When HfZr3VN5 (space group I4mm, no. 107) is calculated with r2SCAN meta-GGA (remark: not the ground state), the E_form is -1.8 eV atom⁻¹.

We ran HSEsol on NbV2W9 (space group Immm, no. 71) (remark: doubtful: the average over energy may be far from the value at the Fermi level itself, and can even change the other way) and found that its near-Fermi-level density of states (DOS, window half-width ≈ 0.4 eV) is 0.342 states/eV per atom.

We ran DSH on a neutral vacancy on the K sublattice in RbKAgP (space group P2_1/m, no. 11) (32-atom cell) (remark: doubtful: the k-mesh, or the interpolation on it, may be too coarse) and found that its theoretical widest gap in the density of states around EF is 1.555 eV.

When the (101) surface of calcium wolframate (CaWO4) (space group I4_1/a, no. 88) (4.7 Å film) is calculated with r2SCAN meta-GGA, the VBM depth below vacuum is 7.6 eV.

We ran DFT (PBEsol) on an Y dopant on a Ba site in BaHOI (space group Pnma, no. 62) (1 in 8) and found that its energy of substitution is 1.7 eV.

We ran r2SCAN meta-GGA on a Mo dopant on a Zn site (site 2 of 4) in 8H-zinc(II) sulfide (1 in 24) and found that its energy of substitution is 3.6 eV.

We ran SevenNet-0 (machine-learned potential) on the (101) ThCr2Si2-type LaCo2P2 surface (space group I4/mmm, no. 139) (3.5 Å film) and found that its γ_surf is 1.1 J/m^2.

We ran HSEsol on the (110) ordered Cs0.2K0.8H surface (space group C2/m, no. 12) (11.5 Å film) (remark: doubtful: it includes the strain energy of another functional's geometry) and found that its γ_surf is 0.3 J/m^2.